First-principles data

MgNi$_2$Zn (No. 225), with the lattice vectors of MgNi$_2$Sn
functional: DFT (r2SCAN)
density of states within about 0.2 eV of the Fermi level: 0.407 states/eV per atom
mean Fermi velocity: 6.006 10⁵ m/s
spin polarisation near the Fermi level: 18.45 %
largest spin moment on one atom: 0.276 μB

GeSn2SSe2 (P3m1)
functional: DFT (PBEsol)
remark: without LO-TO splitting
highest zone-center phonon: 212 cm⁻¹

VSe$_2$, nanosheet
functional: revPBE
calculated band gap: 0.00 eV

Ni$_2$Cu$_2$N (No. 123)
functional: DFT (LDA)
largest spin moment on one atom: 0.079 μB

Sc3In2N5 (I4/mmm)
functional: PET-OMAD-S (machine-learned potential)
shear modulus (Hill average): 119.8 GPa
Young's modulus (Hill average): 296.1 GPa
elastic constant C11: 376.2 GPa
elastic constant C12: 75.67 GPa
elastic constant C13: 118.4 GPa
elastic constant C33: 303.7 GPa

CrNbN$_2$ (No. 123), FM state
functional: DFT (PBEsol)
lattice constant a: 3.026 Å
lattice constant c: 4.217 Å
density: 7.435 g/cm³
mean distance to the nearest neighbour: 2.109 Å

AgCuAl$_3$ (No. 156), (0001) biaxial strain, ε = -2.4%
functional: PET-OMat-S (machine-learned potential)
volume: 16.1 Å³ per atom

LuNi2B2C (I4/mmm), -0.75% uniaxial strain along [110]
functional: MACE-MPA-0 (machine-learned potential)
volume: 10.5 Å³ per atom

SiGe (No. 44), ε$_{biax}$ = -1.5% in the (001) plane, all other strains zero
functional: Tersoff (force field)
energy relative to the unstrained cell: 6.640 meV/atom
mean in-plane stress, positive in tension: -3.227 GPa

tetragonal Sr$_2$MgWO$_6$
functional: DFT (PBE)
calculated smallest direct gap: 3.144 eV
expt.: optical gap = 3.6 eV (onset of absorption, approximate)

Sc$_2$Ni$_4$Al$_3$C$_3$ (No. 63)
functional: DFT (PBE)
magnetic moment: 0.00 μB per atom

Ag3Zn3Sn2 (Pmm2), +2.25% shear strain between [010] and [001]
functional: PET-MAD-S 1.6 (machine-learned potential)
remark: doubtful: it relaxed to a cell whose proportions differ from the given one's by over 8%
energy relative to the unstrained cell: -0.144 meV/atom
shear stress: -0.081 GPa

Fe$_2$Co (No. 69), (010) biaxial strain, ε = +1.5%
functional: DFT (LDA)
magnetic moment: 2.16 μB per atom

zincblende GeC (No. 216)
functional: DFT (LDA)
calculated band gap: 1.68 eV

HgP$_2$Cr$_2$O$_8$ (No. 70)
functional: DFT (r2SCAN)
magnetic moment: 0.00 μB per atom

ThCu$_2$Sn$_2$ (No. 129), (001) biaxial strain, ε = -2%
functional: DFT (PBEsol)
density of states within about 0.2 eV of the Fermi level: 0.263 states/eV per atom
energy relative to the unstrained cell: 6.981 meV/atom
mean in-plane stress, positive in tension: -2.945 GPa